Computed values

α-cristobalite SiO2(101) with 4.9 single silanols per nm², reaction O-AlMe2* + iPrOH → O-AlMe(OiPr)* + CH4 (co-reactant's ligand exchange; following O-H* + AlMe3 → O-AlMe2* + CH4; the grafted Al is bonded to one O and one OH of the surface), 1.63 nm² cell
functional: transition-state theory on HSE06-D3(BJ)//r²SCAN+rVV10 with a ωB97M-V cluster correction
remark: r2SCAN+rVV10 missed its lab check on barriers
log10 k for the surface reaction of the adsorbed reactant (k in s⁻¹, 100 °C): 0.4
log10 k for the surface reaction of the adsorbed reactant (k in s⁻¹, 200 °C): 3.1
log10 k for the surface reaction of the adsorbed reactant (k in s⁻¹, 300 °C): 4.8
log10 k for the surface reaction of the adsorbed reactant (k in s⁻¹, 400 °C): 6.0

otherwise unpassivated Si(001)-(2×1), reaction GeCl3* → GeCl2* + Cl* (decomposition of an adsorbed fragment; the group's Cl moves to a surface Si atom that is two bonds from its site, and its Ge atom bonds to a surface Si atom that is two bonds from its site) at the two atoms of one dimer (Si-GeCl3 and Si-Cl), slab model with a 2.36 nm² lateral cell
functional: transition-state theory on rev-vdW-DF2//r²SCAN+rVV10
remark: r2SCAN+rVV10 missed its lab check on barriers; may be too high, as neighbouring dimers tilt alike at a saddle; the path was followed in a higher electronic state; the surface rearranged as it relaxed
log k (base 10, s⁻¹) relative to the beginning of the reaction pathway, T = 400 °C: 11.1
log k (base 10, s⁻¹) relative to the beginning of the reaction pathway, T = 600 °C: 11.5
log k (base 10, s⁻¹) relative to the beginning of the reaction pathway, T = 800 °C: 11.8
log k (base 10, s⁻¹) relative to the beginning of the reaction pathway, T = 1000 °C: 12.0

bare β-Si3N4(0001), reaction SiH(NMe2)3 → SiH(NMe2)2* + NMe2* (dissociative adsorption), 1.50 nm² cell
functional: transition-state theory on HSE06-D3(BJ)//r²SCAN+rVV10
remark: r2SCAN+rVV10 missed its lab check on barriers; a higher saddle may lie on the way
log10 k for the surface reaction of the adsorbed reactant (k in s⁻¹, 100 °C): -4.6
log10 k for the surface reaction of the adsorbed reactant (k in s⁻¹, 200 °C): -0.8
log10 k for the surface reaction of the adsorbed reactant (k in s⁻¹, 300 °C): 1.7
log10 k for the surface reaction of the adsorbed reactant (k in s⁻¹, 400 °C): 3.5

Ge(111), with one H on each top Ge atom, etch step (*Ge)GeF3 + HF(g) + H2O(g) → *GeH + GeF4(g) + H2O(g) (HF breaking the last Ge-Ge back bond, with H2O as the proton's relay; once the site has reacted with 2 HF), 1.25 nm² cell
functional: transition-state theory on r²SCAN+rVV10
remark: this method missed its lab check on barriers; a barrierless path may exist; a lower path may exist; other bonds change too; the products lie above the transition state
log₁₀ of the surface reaction rate constant k (s⁻¹) from the adsorbed state at 25 °C: -18.9
log₁₀ of the surface reaction rate constant k (s⁻¹) from the adsorbed state at 250 °C: -5.9
log₁₀ of the surface reaction rate constant k (s⁻¹) from the adsorbed state at 600 °C: 1.2